First-principles data

compound; space group; system; method; remark; E_vac − E_VBM [eV]
HgIn2O4; Fd-3m; (100) surface; r2SCAN; -; 5.98
SiAs; P6₃/mmc; (0001)-oriented surface; r²SCAN+rVV10; -; 5.43
ZnC₄H₂O₄·2H₂O; P2₁/c; (1 0 0)-oriented surface; r²SCAN+rVV10; -; 7.37
MgSiO₃ ilmenite; -; (0001)-oriented surface; r2SCAN; -; 5.22
Y2Mn2O7; Fd-3m; (211) surface; r²SCAN+U+rVV10; -; 5.47
SnSr₂; Pnma; (0 0 1)-oriented surface; r2SCAN; -; 2.58
AgBiCl4; P2/c; (100) surface; r2SCAN; -; 7.20
red ZnP₂; -; (0 0 1)-oriented surface; r2SCAN; -; 5.16
Na2MgBr4; Cmmm; (201) surface; r²SCAN+rVV10; -; 6.85
CrSc₇Y₈O₂₄; P-1; (0 2 1)-oriented surface; r2SCAN; -; 4.91
InCdBr₃; Pnma; (0 0 1)-oriented surface; r²SCAN+rVV10; -; 5.78
Bi₂Y₂As₂Se₃; P-3m1; (0001)-oriented surface; r²SCAN+D4; -; 6.25
GaInZnO₄; C2/m; (1 0 0)-oriented surface; r2SCAN; -; 6.94
CdTmCsSe₃; Cmcm; (0 1 0)-oriented surface; r²SCAN+rVV10; 4f levels left out; 3.03
TaLi₅O₅; C2/m; (0 1 0)-oriented surface; r2SCAN; -; 5.72
BaLiAs; P-6m2; (11-22)-oriented surface; r²SCAN+rVV10; -; 3.52